BN (boron nitride), neutral nitrogen monovacancy in a sheet, with +1.6% equibiaxial in-plane strain applied to a 32-atom cell | optB88-vdW | total spin moment per cell 1 Bohr magnetons | largest single-site spin moment (m$_{max}$) 0.231 Bohr magnetons
Ag$_{6}$InSn in Pmm2 | RPBE | average DOS within approximately ±0.4 eV of the Fermi level 0.307 states/eV per atom
GaAlPSb in R3m | PBE0@PBE | calculated smallest valence-to-conduction band gap at the same k-point 1.687 eV
c-zirconia, neutral zirconium monovacancy, 24-atom supercell | DFT (PBE) (remark: doubtful: the moment doesn't fit the electron count, so bands are partly filled on this k-mesh) | total spin moment per cell 3.723 Bohr magnetons | largest single-site spin moment (m$_{max}$) 0.316 Bohr magnetons
Mg in Fm-3m, (001) surface, 15.8 Å film | DFT (PBEsol) | average DOS within approximately ±0.2 eV of the Fermi level 0.541 states/eV per atom
Ag (silver), (0001) thin film, ~14 Å thick, outermost Ag replaced by Ni | DFT (PBE) | average DOS within approximately ±0.2 eV of the Fermi level 1.176 states/eV per atom | spin polarisation in the vicinity of the Fermi level -71.67 %
CrSiTe3 in R-3 | rev-vdW-DF2 (remark: doubtful: the result may have an error that comes from the set-up or the analysis) | electron effective mass m* 1.02 m_0
CoNiSnSi in P4mm, (110) surface, 6.8 Å thick | DFT (LDA) | avg. NN distance r$_{NN}$ 2.314 Å | film thickness t from the outermost nuclear positions 5.052 Å | minimum interatomic distance 2.176 Å
rutile (titanium dioxide), (110) surface, 6.4 Å thick | DFT (r2SCAN) | calculated E$_{gap}$ 2.84 eV; vs observed: bulk TiO2 (rutile, P42/mnm): band gap = 3.05 eV (approximate)
Sc2Co2SnSi in Fmm2 | DFT (PBE) | calculated density 6.009 g/cm^3 | avg. NN distance r$_{NN}$ 2.549 Å | cell parameter a 5.315 Å | cell parameter along the b axis 8.113 Å | lattice parameter c 9.089 Å | average bond length from Sn to its 4 closest atoms 2.599 Å
Ga$_{2}$Al$_{2}$As$_{3}$P in Pm | MACE-MPA-0+D3(BJ) (machine-learned potential) | mixing energy relative to GaAlAs$_{2}$ and GaAlP$_{2}$ in the Pmn21 structure -1.723 meV/atom
hcp aluminum, (11$\bar{2}$0) surface, 10.0 Å thick | PET-OMAD-S (machine-learned potential) | surface energy 1.09 J m⁻²; vs observed: Al (Fm-3m): mean surface energy = 0.98 J/m² (crystal-vapor)